DFT results

Q: What does PBE give for GeSSe [No. 156] (remark: doubtful: it includes the strain energy of another functional's geometry)?
A: The formation energy is -0.1 eV/atom.

Task: estimate the r²SCAN result for MnFe2PtNi12 [No. 166].
Answer: formation energy -0.1 eV/atom

Task: estimate the BLYP+D3(BJ) result for TlGa3AlP5 [No. 160].
Answer: formation energy -0.3 eV/atom

Task: estimate the PBE result for ZrSiO4 [No. 113].
Answer: formation energy -2.9 eV/atom
In experiments on ZrSiO4 (zircon, I41/amd), the formation enthalpy is -3.5138 eV/atom (298.15 K).

Task: estimate the MACE-MPA-0 (machine-learned potential) result for Sr2LaIrO6 [No. 148].
Answer: formation energy -2.4 eV/atom

Task: estimate the MACE-MPA-0 (machine-learned potential) result for ZnMnTe2 [Cm].
Answer: formation energy -0.3 eV/atom

Q: What does PET-OMat-S (machine-learned potential) give for In2Ga3AlN6 [No. 156]?
A: The formation energy is -0.1 eV/atom.

Task: estimate the PBEsol result for HfSiC2 [Pmm2].
Answer: formation energy 0.4 eV/atom